Computed values

An O atom (neighbours Ga at 1.86 Å (which has 4 O), Ga at 1.96 Å (4 O), In at 2.27 Å (5 O), In at 2.57 Å (6 O); 2.08 Å from the defect) at an O vacancy (charge 0; the missing O was bonded to 1 In, 2 Ga and 1 Zn; nearest metals In at 1.7 Å, Ga at 2.0 Å, Zn at 2.1 Å, Ga at 2.2 Å and In at 3.7 Å) in amorphous In-Ga-Zn oxide (In:Ga:Zn = 3:1:2) was studied in LAK on r2SCAN geometries (remark: such values missed their lab check; a learned potential made the glass; it may ionize in a larger cell), where its ¹⁷O quadrupole coupling C_Q (eQV_zz/h) equals 4.80 MHz and its quadrupole asymmetry parameter η equals 0.14.
Within LAK on r2SCAN geometries, an O atom (bonded to 1 Ga and 2 Zn at 1.78 to 2.01 Å) in amorphous InGaZnO4 of low density (4.75 g/cm³) (defect-free, quenched sample 6) (remark: such values missed their lab check; a learned potential made the glass) is found to have a ¹⁷O quadrupole coupling C_Q (eQV_zz/h) of 4.44 MHz.
An O atom (bonded to 1 In and 3 Zn; 3.46 Å from the defect) at interstitial H (charge +1; as a hydroxyl; nearest metals Zn at 2.5 Å, In at 2.7 Å, In at 2.7 Å, In at 2.7 Å and Zn at 2.9 Å) in amorphous phase of In-Ga-Zn-O with 2:1:3 cation stoichiometry was studied in HSE06 on r2SCAN geometries (remark: such values missed their lab check; a learned potential made the glass; includes a lasting rearrangement of the glass), where its ¹⁷O quadrupole coupling C_Q (eQV_zz/h) equals -2.68 MHz.
Within HSE06 on r2SCAN geometries, an O atom (bonded to 3 In and 1 Zn at 2.10 to 2.20 Å) in amorphous phase of In-Ga-Zn-O with 1:2:1 cation stoichiometry (pristine, quenched model 3) (remark: such values missed their lab check; a learned potential made the glass) is found to have a ¹⁷O quadrupole coupling C_Q (eQV_zz/h) of -3.15 MHz.
An O atom (bonded to 1 In and 3 Zn; 3.12 Å from the defect) (the lower in coupling of 2 such) at interstitial H (charge -1; as H on metal; nearest metals Zn at 1.6 Å, In at 2.1 Å, Ga at 2.7 Å, Zn at 2.8 Å and In at 3.2 Å) in amorphous phase of In-Ga-Zn-O with 2:1:1 cation stoichiometry was studied in LAK on r2SCAN geometries (remark: such values missed their lab check; a learned potential made the glass; usually not the lowest form at this charge), where its ¹⁷O quadrupole coupling C_Q (eQV_zz/h) equals -2.48 MHz.
An O atom (bonded to 4 Zn; 3.97 Å from the defect) at interstitial H (charge -1; as H on metal; nearest metals Ga at 1.6 Å, Zn at 2.4 Å, Ga at 3.0 Å, Ga at 3.2 Å and Zn at 3.3 Å) in non-crystalline Ga-Zn oxide of metal composition Ga:Zn = 1:1 was studied in HSE06 on r2SCAN geometries (remark: such values missed their lab check; a learned potential made the glass; usually not the lowest form at this charge), where its ¹⁷O quadrupole coupling C_Q (eQV_zz/h) equals -2.79 MHz.
Within LAK on r2SCAN geometries, an O atom (bonded to 2 In and 2 Zn at 1.96 to 2.20 Å) in amorphous phase of In-Ga-Zn-O with 2:2:1 cation stoichiometry (pristine, quenched model 6) (remark: such values missed their lab check; a learned potential made the glass) is found to have a ¹⁷O quadrupole coupling C_Q (eQV_zz/h) of 1.89 MHz.
Within HSE06 on r2SCAN geometries, an O atom (bonded to 1 In and 3 Zn at 1.97 to 2.12 Å) in amorphous phase of In-Ga-Zn-O with 1:1:4 cation stoichiometry (pristine, quenched model 3) (remark: such values missed their lab check; a learned potential made the glass) is found to have a ¹⁷O quadrupole coupling C_Q (eQV_zz/h) of 2.27 MHz.
An O atom (bonded to 2 In and 2 Zn; to 3 In and 2 Zn without the defect; 3.20 Å from the defect) at an O vacancy holding one H (charge +1; as H on metal; the missing O was bonded to 4 In; nearest metals In at 2.1 Å, In at 2.2 Å, In at 2.8 Å, Zn at 3.2 Å and In at 3.2 Å) in amorphous In-Zn oxide (In:Zn = 1:1) was studied in LAK on r2SCAN geometries (remark: such values missed their lab check; a learned potential made the glass; includes a lasting rearrangement of the glass), where its ¹⁷O quadrupole coupling C_Q (eQV_zz/h) equals 4.44 MHz.
Within HSE06 on r2SCAN geometries, an O atom (bonded to 3 In and 1 Zn; 3.65 Å from the defect) at an O vacancy (charge +2; the missing O was bonded to 2 In, 1 Ga and 1 Zn; nearest metals Zn at 2.0 Å, In at 2.2 Å, Ga at 2.3 Å, In at 2.6 Å and Zn at 3.1 Å) in amorphous phase of In-Ga-Zn-O with 4:2:3 cation stoichiometry (remark: such values missed their lab check; a learned potential made the glass) is found to have a ¹⁷O quadrupole coupling C_Q (eQV_zz/h) of 1.41 MHz.